Simulation summary

H at a subsurface interstitial site of the Al-terminated γ-phase TiAl(110) surface, indices of the four-atom cell, 1.5 H atoms/nm², most stable site 2.15 to 5 Å deep | rev-vdW-DF2 | height of H relative to the top atomic plane of the clean surface: -5.54 Å | shortest H–Ti distance: 1.98 Å | shortest H–Al distance: 2.08 Å | Bader net atomic charge Q(H): -0.91 e
atomic hydrogen on the (111) surface of ferromagnetic nickel, H adlayer at 10.5 at./nm² (5 at./cell), energetically preferred site of the most weakly held atom, rest of the layer still on the surface | rev-vdW-DF2 | height of H relative to the top atomic plane of the clean surface: 0.94 Å | shortest H–Ni distance: 1.69 Å | shortest distance from this hydrogen atom to another hydrogen atom of the layer: 2.56 Å | Bader net atomic charge Q(H): -0.20 e | change in the slab's magnetic moment: -2.3 μ_B